Simulation summary

| compound | space group | system | method | remark | result |
|---|---|---|---|---|---|
| a free-standing (011) film of 8 cation layers cut from polar orthorhombic (Pca21) Hf0.5Zr0.5O2 | - | polar axis c, Hf and Zr in alternate planes, with 1 × (O replaced by N on the positive face and H⁺ added on the negative face) per 37 Å² cell | one-shot HSE06 on r2SCAN+rVV10 orbitals and geometries | not checked against measurements; sensitive to the arrangement of H; the k-mesh can miss a band edge | E_vac − E_CBM(bulk) at the positive polar face 1.34 eV; bulk-based EA of the negatively polarized surface 1.08 eV |
| hydroxylated HfO2 (monoclinic) (-111), 2.3 terminal + 2.3 bridging OH/nm^2 | - | reaction O-H* + MoCl5 → O-MoCl4* + HCl (first ligand exchange), 1.31 nm² cell | rev-vdW-DF2//r2SCAN+rVV10 | r2SCAN+rVV10 missed its lab check on barriers; a higher saddle may lie on the way; a lower path may exist; no saddle was found; other bonds change too | energy barrier measured from the start of the path 1.06 eV |
| magnesium–zirconium neutral-atom pair in isolation | - | lowest electronic state found, relative to the separate atoms | scalar-relativistic CCSD(T) | not checked against measurements | potential energy of interaction with the atoms 0.25 Å apart 5614.7 eV; potential energy of interaction with the atoms 0.3 Å apart 3656.8 eV; potential energy of interaction with the atoms 0.35 Å apart 2503.1 eV; potential energy of interaction with the atoms 0.4 Å apart 1791.5 eV; potential energy of interaction with the atoms 0.45 Å apart 1324.4 eV; potential energy of interaction with the atoms 0.5 Å apart 988.6 eV |
| isolated Ir atom on unsupported graphene with a divacancy whose rim has 4 C sites occupied by N | - | - | r2SCAN+rVV10 | not checked against measurements; the atom falls into the opening, which then holds it; leaving the opening costs more | through-sheet diffusion barrier from where the atom lands 0.00 eV |
| amorphous InGaZnO4 with 6.9 OH per nm² | - | Ga atom (in CH3Ga; bonded to C, and to 3 O of the surface) of the adsorbed product of the step O-H* + O-GaMe2* → (O)2GaMe* + CH4 (earlier: GaMe3 binds at O-H and loses Me as CH4), coverage 0.86 per nm² | PBEsol ΔSCF on r2SCAN+rVV10 geometries | not checked against measurements; one small patch, and a learned potential made the glass; the surface is metastable, as it has a lower form; the product may have lower forms | Ga 2p3/2 core-level shift (CLS) from gallium coordinated to 3 C in an isolated GaMe3 molecule -1.13 eV |
| wurtzite AlN co-doped with Ga (12.5% of cation sites) and Y (12.5% of cation sites) | - | stress-free, one quasi-random Al36Ga6Y6N48 cell | r2SCAN meta-GGA | not checked against measurements | a 3.205 Å; lattice constant c 5.097 Å |
| amorphous SiO2 with a surface OH density of 4.1 nm⁻² | - | band of the bend of OH bonded to Si (mixed with the Si-O stretch of OH bonded to Si; motion of the slab's own bonds; the higher in wavenumber of 2 such; one mode per cell) at the reacting site before the step O-H* + SiCl4 → O-SiCl3* + HCl, 1.5 nm² cell | r2SCAN+rVV10 | one small patch, and a learned potential made the glass; less sure, as it couples to atoms that were held | proportion of the band due to the named motion 61 % |
| Cu(111) (clean surface) | - | reaction Ru(tmm)(CO)3 → Ru(tmm)(CO)2* + CO* (Ru(tmm)(CO)3 = tricarbonyl(trimethylenemethane)ruthenium) at a full inhibitor layer of CF3COOH (bound by CF3COOH → C2O2F3* + ½ H2; 6.1 per nm²), 1.48 nm² cell, gas at 10 Pa | transition-state theory on r2SCAN+rVV10 | not checked against measurements; a surface atom is drawn up, over an unknown barrier; an unconfirmed saddle; the product can fall back, so it assumes a further step that takes 1 s; with estimated vibrations | log10 of the net rate per site in s⁻¹ at 150 °C, ignoring competing reactions -35.1; log10 of the net rate per site in s⁻¹ at 250 °C, ignoring competing reactions -30.9; log10 of the net rate per site in s⁻¹ at 350 °C, ignoring competing reactions -28.0 |
| potassium–yttrium neutral-atom pair in isolation | - | lowest electronic state found | scalar-relativistic r2SCAN | - | relative energy E_rel of the second-lowest vs. the lowest electronic configuration found at 0.25 Å 0.02 eV; relative energy E_rel of the second-lowest vs. the lowest electronic configuration found at 0.3 Å 0.51 eV; relative energy E_rel of the second-lowest vs. the lowest electronic configuration found at 0.35 Å 0.01 eV; relative energy E_rel of the second-lowest vs. the lowest electronic configuration found at 0.4 Å 0.84 eV; relative energy E_rel of the second-lowest vs. the lowest electronic configuration found at 0.45 Å 0.84 eV; relative energy E_rel of the second-lowest vs. the lowest electronic configuration found at 0.5 Å 0.73 eV |
| V(O)H2 → V(O)H + H (gas phase) | - | - | CCSD(T)//ωB97X-D3(BJ) | not checked against measurements; some of this molecule's thresholds have a large triples correction | bond dissociation energy at 0 K 2.56 eV |
| aqueous species Cr(NH3)3(H2O)3³⁺ | - | octahedral, quartet | ωB97M-V/SMD//B3LYP-D4 with no outer waters | - | intrinsic atomic orbital (IAO) charge of the Cr atom 1.55 e; average intrinsic atomic orbital (IAO) charge per ammonia ligand 0.29 e; mean IAO partial charge on the H₂O ligands 0.20 e; charge of the most positive hydrogen atom in the intrinsic atomic orbital basis 0.451 e; Cr spin population 3.05 |
| wurtzite GaN | P63mc | Be on Ga's site, in its lowest form at each charge | HSE06 hybrid DFT | not checked against measurements | formation energy relative to the unstrained crystal at -1.5% hydrostatic volume strain, defect charge 0 -68 meV; formation energy relative to the unstrained crystal at +1.5% hydrostatic volume strain, defect charge 0 58 meV; strain-induced shift in formation energy under -2% in-plane biaxial strain on (001), charge state q = 0 -227 meV; strain-induced shift in formation energy under +2% in-plane biaxial strain on (001), charge state q = 0 205 meV; ΔE^f (q = 0, σ ∥ [100], ε = -1%) -37 meV; ΔE^f (q = 0, σ ∥ [100], ε = +1%) 36 meV |